Q: What does ωB97X-D3(BJ) give for gaseous Mo(CO)4(OH2)⁺ (doublet, cation of: aquatetracarbonylmolybdenum)?
A: The smallest molybdenum–carbon internuclear separation (central atom to ligand) is 2.004 Å, the longest Mo(center)–C(ligand) distance is 2.074 Å, the central atom–ligand distance d(Mo–O) is 2.197 Å, the minimum bond angle θ(C–Mo–C) is 86 degrees, the widest angle at molybdenum between two Mo–C bonds is 179 degrees and the θ_min(C–Mo–O) is 91 degrees.